DFT results

r2SCAN run on alpha-silicon nitride, Sr_Si, 6c Wyckoff site, 4 N neighbors, mean distance 1.74 Å (remark: this charge state isn't settled) finished: shortest Sr–N bond length, q = +3 = 2.48 Å, off-center displacement of Sr (charge state +3) = 2.10 Å, shortest Sr–N bond length, q = 0 = 2.40 Å, off-center displacement of Sr (charge state 0) = 2.21 Å, shortest Sr–N bond length, q = -1 = 2.42 Å, off-center displacement of Sr (charge state -1) = 2.23 Å